DFT results

* AlLa2Ni2Zn3 [Cm]: r²SCAN Vzz at the Al nucleus 1.75 ×10²¹ V/m², (Vxx − Vyy)/Vzz at the Al site 0.09, Al quadrupolar coupling magnitude 6.19 MHz, max. NQR freq. (Al) 1.85 MHz
* C2MgSSc4 [P-6m2]: r²SCAN Vzz at the S nucleus 2.48 ×10²¹ V/m², (Vxx − Vyy)/Vzz at the S site 0.00, S quadrupolar coupling magnitude 4.16 MHz, max. NQR freq. (S) 2.08 MHz
* CuRhZn3 [Cmcm]: r²SCAN Vzz at the Rh nucleus 3.72 ×10²¹ V/m², (Vxx − Vyy)/Vzz at the Rh site 0.09, Vzz at the Cu nucleus 4.35 ×10²¹ V/m², (Vxx − Vyy)/Vzz at the Cu site 0.06, Cu quadrupolar coupling magnitude 23.2 MHz, max. NQR freq. (Cu) 11.6 MHz
* AgCa2Zn [P21/m]: r²SCAN Vzz at the Ag nucleus -4.92 ×10²¹ V/m², (Vxx − Vyy)/Vzz at the Ag site 0.84, Vzz at the Zn nucleus 3.51 ×10²¹ V/m², (Vxx − Vyy)/Vzz at the Zn site 0.24, Zn quadrupolar coupling magnitude 10.3 MHz, max. NQR freq. (Zn) 3.07 MHz
* LiV3O6(TeO3)2 [P-1]: r²SCAN Vzz at the Li nucleus -0.149 ×10²¹ V/m², (Vxx − Vyy)/Vzz at the Li site 0.86, Li quadrupolar coupling magnitude 0.145 MHz, max. NQR freq. (Li) 0.081 MHz
* CaCuIn [Pnma]: r²SCAN Vzz at the Ca nucleus 1.32 ×10²¹ V/m², (Vxx − Vyy)/Vzz at the Ca site 0.31, Ca quadrupolar coupling magnitude 1.30 MHz, max. NQR freq. (Ca) 0.276 MHz, Vzz at the Cu nucleus 3.92 ×10²¹ V/m², (Vxx − Vyy)/Vzz at the Cu site 0.15
* Fe2O4Ti [P21]: r2SCAN+U Vzz at the Ti nucleus 3.11 ×10²¹ V/m², (Vxx − Vyy)/Vzz at the Ti site 0.55, Ti quadrupolar coupling magnitude 18.5 MHz, max. NQR freq. (Ti) 3.85 MHz
* MnNb2W [P4/mmm]: r²SCAN Vzz at the Mn nucleus -1.95 ×10²¹ V/m², (Vxx − Vyy)/Vzz at the Mn site 0.00, Mn quadrupolar coupling magnitude 15.5 MHz, max. NQR freq. (Mn) 4.66 MHz